Compound, Symmetry, System, Theory, Result, experiment
elemental iron, No. 229, FM spin arrangement, LDA, lattice constant a 2.750 Å; density 8.915 g/cm³; mean distance to the nearest neighbour 2.382 Å, "Fe (bcc, Im-3m): a = 2.866 Å; Fe (α (bcc), Im-3m): density = 7.86 g/cm³"
Ag4In2SnSb, No. 25, P = 3 GPa, GGA-PBE, lattice constant a 4.541 Å; lattice constant b 6.033 Å; lattice constant c 6.315 Å; density 8.654 g/cm³; mean distance to the nearest neighbour 2.908 Å; shortest distance from Sn to its first shell of neighbours 2.925 Å, -